Computed values

formula, system, method, remark, charge state stable throughout the bandgap of 4H-SiC [e]
"O_i near the SiO2/4H-SiC interface, polar (0001) and (000-1) faces", "0.3 Å into the 4H-SiC from interface 1, the Si face, (0001), of 4H-SiC against SiO2, bonded to 1 C + 1 Si at charge 0, bonded to 4 Si at charge -2", HISS, one site in one model; shallow levels aren't counted, 0.00